First-principles data

With r²SCAN+rVV10, we obtain for the band of the O-H stretch of weakly hydrogen-bonded OH bonded to Si (4 modes per cell) at the reacting site before the step O-MoOCl3* + NH3 → O-MoOCl2(NH2)* + HCl (earlier: MoOCl4 binds at O-H and loses Cl as HCl) on α-cristobalite SiO2(101) surface with 4.9 single silanol groups per nm² (1.6 nm² cell) (remark: such values missed their lab check in r2SCAN+rVV10; rough for a hydrogen-bonded group) a Morse-estimated fundamental ν01 of 3555 1/cm.
With harmonic transition-state theory on RPBE//rev-vdW-DF2, we obtain for the reaction NH* + O* → OH* + N* on Al/Cu-terminated θ-CuAl2(101) (remark: the surface itself rearranges; a lower minimum than the products' lies just after the saddle) a common logarithm of the rate constant of the back reaction in s⁻¹ per site, at 300 °C and unit coverages of 7.1.
With r²SCAN on r²SCAN+rVV10 geometries, we obtain for a surface Ge atom (bonded to 3 Ge, and to Al of the adsorbate; 0.1 Å above the adsorbate-free surface's top heavy atom) beside the adsorbed product of the step Ge-H* + AlMe2(OiPr) → Ge-AlMe(OiPr)* + CH4 on Ge(100)-(2×1):H with H–Ge–Ge–H dimers (coverage 0.78 per nm²) (remark: the product may have lower forms) a Bader atomic charge q(Ge) in the electronic ground state of -0.56 e and a net Bader charge of the core-ionized germanium atom, core-hole charge included of -0.78 e.
Calculations on a Ce atom occupying a Nb lattice site in ζ-Nb2O5 (in the growth that favours it most, with chemical potentials relative to the elements of -8.97 eV for Ce and -7.36 eV for Nb) with r²SCAN with HSE06 band edges (remark: not checked against measurements) yield a formation energy for EF in the middle of the band gap of 1.85 eV.
With HSE, we obtain for Zn on Hf's site near the interface of amorphous HfO2 on amorphous InGaZnO4 (1.3 Å into the amorphous HfO2 from interface 2, at a site bonded to 6 O) (remark: one site in one model) a total spin magnetic moment (q = +2) of 0.00 μ_B, a d(Zn–O), shortest bond of the Zn atom, q = +2 of 1.917 angstrom and an atomic charge of Zn in the intrinsic atomic orbital basis, charge state +2 of 1.51 e.
Calculations on the attack of aqueous HF2⁻ on the SiGe cluster model Si(OH)3-Si(SiH3)(GeH3)2 with cleavage of the Si–Si bond (3 further explicit waters, etchant at 1 mol/L, associative path) with ωB97M-V/SMD//B3LYP-D4 (remark: this method missed its lab check; the change with temperature is unreliable) yield an effective activation Gibbs energy at 80 °C (maximum rise above the lowest preceding minimum, reactants included) of 63.7 kJ mol⁻¹ and a log10 of the reaction rate per bond in 1/s from the Eyring equation at 80 °C with 1 M etchant of 3.4.
Calculations on a wurtzite Al0.67Sc0.33N(0001) film sandwiched between two Pt(111) electrodes under short-circuit boundary conditions (8 cation planes thick, ordered alloy with zigzag chains of the rarer cation, fcc Pt strained to fit the film, single domain, with 1/3 O added for each outermost cation at its top interface, at the top electrode) with r²SCAN+rVV10 (remark: this method missed its lab check; an interface reacted; includes any change in the interface's bonding) yield a change in the interfacial barrier EC − EF on ferroelectric switching (P away from minus toward the electrode) of 0.58 eV and an effective electrode screening length (λ_eff) of 0.024 angstrom.
Calculations on non-polar orthorhombic (Pbcn) HfO2 with N on 1.56% of the anion sites and H on 1.56% of the anion sites (stress-free, Hf32O62NH cell) with r²SCAN+rVV10 yield an average Bader charge of Hf of 2.73 e, an average Bader charge of O of -1.37 e, an average Bader charge of N of -1.70 e and an average Bader charge of H of -0.67 e.